| compound | space group | system | method | remark | initial-state Sn 3d core-level binding-energy shift relative to the perfect crystal, averaged over 2 atoms 2.8 Å from the defect center [eV] | initial-state chemical shift of the tin 3d binding energy for one atom 3.1 Å from the centre of the defect, referenced to the perfect lattice [eV] | initial-state Sn 3d core-level binding-energy shift relative to the perfect crystal, averaged over 2 atoms 3.8 Å from the defect center [eV] | initial-state chemical shift of the tin 3d binding energy for one atom 4.0 Å from the centre of the defect, referenced to the perfect lattice [eV] | initial-state Sn 3d BE shift vs. pristine bulk (one atom at 4.7 Å from the defect center, lower-valued of 2 distinct environments there) [eV] | tin 3d initial-state chemical shift in binding energy, referenced to the perfect lattice and averaged over the 2 atoms in the higher-valued of 2 distinct sets lying 4.7 Å from the centre of the defect [eV] |
|---|---|---|---|---|---|---|---|---|---|---|
| α-SnO | P4/nmm | F on O's site next to Na on Sn's site, charge 0 | r²SCAN | such values missed their lab check, which had only other elements | 0.08 | 0.17 | -0.20 | -0.13 | -0.21 | 0.06 |